Calculated properties

carbon on the oxygen site with added hydrogen near the interface of a-SiO2 on a-InGaZnO4, 2.5 Å into the amorphous InGaZnO4 from interface 2
functional: TASK
remark: one site in one model; shallow levels aren't counted; the passivant doesn't stay bonded at the defect; includes a wider rearrangement of the stack
stable charge state at the VBM of amorphous InGaZnO4: 7 e
stable charge q with the Fermi energy at the amorphous InGaZnO4 conduction-band edge: -1 e